Computed values

When the 12 O atoms (those within 4 Å of the defect) at an O vacancy (charge +2; the missing O was bonded to 2 In and 1 Ga; nearest metals In at 2.3 Å, In at 2.5 Å, Ga at 3.0 Å, In at 3.2 Å and Ga at 3.4 Å) in InGaZnO₄ in the amorphous phase is calculated with r2SCAN (remark: not checked against measurements; a learned potential made the glass; without the cell's charged background, about 0.2 eV higher per unit of positive charge), the mean O 1s binding energy shift in the initial-state approximation, relative to the same atoms without the defect is 0.29 eV.